Simulation summary

When FeBiO4 in I41md is calculated with DFT (PBEsol) (remark: without LO-TO splitting), the top zone-centre optical mode is 608 cm-1. We ran DFT (PBEsol) on Au4In3Sb3 in #156 (remark: without LO-TO splitting) and found that its top zone-centre optical mode is 138 cm-1. We ran MACE-MPA-0 (machine-learned potential) on BaLaPd2Sb2 in #164 (remark: without LO-TO splitting) and found that its top zone-centre optical mode is 154 cm-1. When La3FeAl3Si2 in #189 is calculated with PET-OMat-S (machine-learned potential) (remark: without LO-TO splitting), the top zone-centre optical mode is 289 cm-1. We ran MACE-MPA-0 (machine-learned potential) on ZrNbRuC in #187 (remark: without LO-TO splitting) and found that its top zone-centre optical mode is 535 cm-1. We ran SevenNet-l3i5 (machine-learned potential) on MgSiPAs in #9 (remark: without LO-TO splitting) and found that its top zone-centre optical mode is 439 cm-1. When Sr2LaTe3 in #164 is calculated with PET-MAD-S 1.6 (machine-learned potential) (remark: without LO-TO splitting), the top zone-centre optical mode is 141 cm-1. When YFe2GeP in #107 is calculated with r2SCAN meta-GGA (remark: without LO-TO splitting), the top zone-centre optical mode is 421 cm-1. We ran DFT (PBEsol) on Mg2Sc2Zr in #139 (remark: without LO-TO splitting) and found that its top zone-centre optical mode is 248 cm-1. When HfSe5 in #63 is calculated with BEEF-vdW (remark: without LO-TO splitting), the top zone-centre optical mode is 286 cm-1. We ran DFT (PBEsol) on LaY2Cu in #123 (remark: without LO-TO splitting) and found that its top zone-centre optical mode is 133 cm-1. We ran DFT (PBEsol) on Y3RhAl3Sn2 in #189 (remark: without LO-TO splitting) and found that its top zone-centre optical mode is 336 cm-1. We ran DFT (PBEsol) on V8Cr in #139 (remark: without LO-TO splitting) and found that its top zone-centre optical mode is 265 cm-1. We ran PET-MAD-S 1.6 (machine-learned potential) on CaRhAsF in #129 (remark: without LO-TO splitting) and found that its top zone-centre optical mode is 307 cm-1. We ran DFT (PBEsol) on BeCu2I4 in I-42m (remark: without LO-TO splitting) and found that its top zone-centre optical mode is 433 cm-1. When Mg4Bi2N in I4/mmm is calculated with DFT (PBEsol) (remark: without LO-TO splitting), the top zone-centre optical mode is 473 cm-1.